With HSE, we obtain for PtNb (space group P4/mmm, No. 123) a formation energy per atom of -0.77 eV/atom.
Calculations on In4BAs4Sb (space group R3m) with r²SCAN yield a formation energy per atom of -0.04 eV/atom.
Calculations on In3Al2AsN2P2 (space group Cm) with GGA-PBEsol yield an a-axis length of 19.78 angstrom, a b lattice parameter of 3.728 angstrom, a c lattice constant of 5.339 angstrom, a ρ of 4.907 g/cc, an average nearest-neighbor distance ⟨d<sub>NN</sub>⟩ of 2.156 angstrom and a conventional-cell β of 104.5 °.
With HSE, we obtain for CaSrSb<sub>4</sub> (space group P-1, No. 2) (-1% equibiaxial strain in (001)) an E<sub>strain</sub> of 1.645 meV per atom and a mean in-plane stress (negative in compression) of -0.865 GPa.
Calculations on Cs<sub>6</sub>B<sub>2</sub>S<sub>5</sub>O (space group Pm, No. 6) with MACE-MPA-0 (machine-learned potential) yield a formation energy per atom of -1.20 eV/atom.
With MACE-MPA-0 (machine-learned potential), we obtain for CaYCdAg (space group F-43m) a bulk modulus B<sub>0</sub> of 46 GPa.
Calculations on PbSi<sub>5</sub> (space group C2/m, No. 12) (-1.2% equibiaxial strain in (001)) with GGA-PBEsol (remark: without LO-TO splitting) yield a highest Γ-point phonon frequency of 497 cm⁻¹.
Calculations on Ga<sub>2</sub>InAlO<sub>4</sub>F<sub>4</sub> (space group Amm2, No. 38) with DFT-LDA yield an effective mass of electrons of 0.32 m_e.
With r2SCAN+rVV10, we obtain for NiGe (nickel germanide) (space group Pm-3m, No. 221) a density of electronic states g(E) within roughly 0.4 eV on either side of the Fermi level of 0.453 states/eV per atom.
With SOGGA, we obtain for Zr2TiNi (space group P4/mmm) a density of electronic states g(E) within roughly 0.2 eV on either side of the Fermi level of 0.993 states/eV per atom and a mean Fermi speed of 2.836 10⁵ m/s.
Calculations on Sn<sub>2</sub>WS<sub>2</sub>Se<sub>4</sub> (space group P3m1, No. 156) with HSE yield a calculated band gap of 0.00 eV.
Calculations on AlIn<sub>3</sub>SbAs<sub>3</sub> (space group Pmm2, No. 25) with PET-OMAD-S (machine-learned potential) (remark: without LO-TO splitting) yield a highest Γ-point phonon frequency of 321 cm⁻¹.
With HSE, we obtain for Al<sub>5</sub>CoLa (space group P4/mmm, No. 123) (pressurized to 4.5 GPa) (remark: without LO-TO splitting) a highest Γ-point phonon frequency of 406 cm⁻¹.
With MACE-MPA-0 (machine-learned potential), we obtain for HfSiCSn (space group P3m1) a minimum optical phonon frequency ω<sub>min</sub> at the Γ point (imaginary modes negative) of 32.83 cm⁻¹.
With rev-vdW-DF2, we obtain for SnSiSe<sub>4</sub> (space group I-4, No. 82) an elastic modulus C<sub>33</sub> of 37.54 GPa, an elastic modulus C<sub>44</sub> of 22.23 GPa, a Poisson's ratio ν<sub>H</sub> in the Hill approximation of 0.253, a v<sub>L</sub> (polycrystal) of 2.917 km/s, a v<sub>t</sub> (polycrystal) of 1.678 km/s and an elastic Debye temperature θ<sub>D</sub> of 181.1 K.
Calculations on Ti<sub>4</sub>Si<sub>2</sub>CN (space group P-3m1, No. 164) with HSE yield a density of electronic states g(E) within roughly 0.2 eV on either side of the Fermi level of 0.295 states/eV per atom.
Calculations on niobium gallium carbide MAX phase (space group P6<sub>3</sub>/mmc, No. 194) (-0.75% equibiaxial strain in (0001)) with GGA-PBEsol yield a volume per atom of 14.1 Å3/atom.
Calculations on In<sub>5</sub>N<sub>4</sub>P (space group R3m, No. 160) with GGA-PBEsol yield a bulk modulus B<sub>0</sub> of 113 GPa.
With GGA-PBEsol, we obtain for RbKSiF<sub>2</sub>Cl<sub>4</sub> (space group Cm, No. 8) an effective mass of electrons of 0.61 m_e.
Calculations on Ni<sub>2</sub>CuCo (space group P2/m, No. 10) with GGA-PBEsol yield an alloy formation enthalpy from the R-3m parent compounds CoNi<sub>3</sub> and CoCu<sub>3</sub> of 36.35 meV per atom, a Poisson's ratio ν<sub>H</sub> in the Hill approximation of 0.309, a v<sub>L</sub> (polycrystal) of 6.040 km/s, a v<sub>t</sub> (polycrystal) of 3.176 km/s and an elastic Debye temperature θ<sub>D</sub> of 481.4 K.
Calculations on HfZrTiS₆ (space group P3m1) (+0.75% strain applied along the [11-20] axis) with PET-OMat-S+D3(BJ) (machine-learned potential) (remark: without LO-TO splitting) yield a highest Γ-point phonon frequency of 359 cm⁻¹.
With optB88-vdW, we obtain for Fe2CoGe (space group P4/mmm) (remark: doubtful: it includes the strain energy of another functional's geometry) a formation energy per atom of -0.06 eV/atom.
Calculations on TaTlBa<sub>2</sub>O<sub>6</sub> (space group Fm-3m, No. 225) (uniaxial ε_[001] = +1.6%, ε<sub>⊥</sub> = 0) with PET-OMat-S (machine-learned potential) yield an E<sub>strain</sub> of 2.387 meV per atom and a uniaxial stress (tension positive) of 2.966 GPa.
Calculations on NbLu<sub>2</sub>LiO<sub>6</sub> (space group R3, No. 146) with r²SCAN (remark: without LO-TO splitting) yield a highest Γ-point phonon frequency of 725 cm⁻¹.
Calculations on Ni<sub>4</sub>Pd<sub>3</sub>Co (space group P4/mmm, No. 123) with GGA-PBEsol yield a volume per atom of 12.1 Å3/atom.
With HSE, we obtain for Au<sub>2</sub>TiMgSi<sub>2</sub> (space group P-6m2, No. 187) (remark: doubtful: it includes the strain energy of another functional's geometry) a formation energy per atom of -0.46 eV/atom.
With WC, we obtain for SnGaZn<sub>2</sub>Zr<sub>2</sub> (space group P-6m2, No. 187) a density of electronic states g(E) within roughly 0.2 eV on either side of the Fermi level of 0.311 states/eV per atom.
Calculations on HgRbCsGeSe<sub>4</sub> (space group I222, No. 23) with WC yield a calculated band gap of 1.39 eV.
With GGA-PBEsol, we obtain for InAl3N2As2 (space group P3m1) (+1.2% shear strain between [1-100] and [11-20]) a density of electronic states g(E) within roughly 0.2 eV on either side of the Fermi level of 0.087 states/eV per atom, an E<sub>strain</sub> of 0.313 meV per atom and a σ<sub>shear</sub> of 0.443 GPa.
With DFT-LDA, we obtain for ScInO<sub>2</sub> (space group C2/m, No. 12) a density of electronic states g(E) within roughly 0.4 eV on either side of the Fermi level of 0.303 states/eV per atom.
With PET-MAD-S 1.6 (machine-learned potential), we obtain for WMgS<sub>4</sub> (space group P2/c, No. 13) (-4.5% equibiaxial strain in (100)) (remark: without LO-TO splitting) a highest Γ-point phonon frequency of 474 cm⁻¹.
Calculations on ZnAg<sub>5</sub>Sr (space group I-4m2, No. 119) with r²SCAN yield a ρ of 8.291 g/cc, an average nearest-neighbor distance ⟨d<sub>NN</sub>⟩ of 2.808 angstrom, an a-axis length of 7.177 angstrom, a c lattice constant of 5.383 angstrom and an average distance from the Zn site to its 10 nearest neighbors of 2.880 angstrom.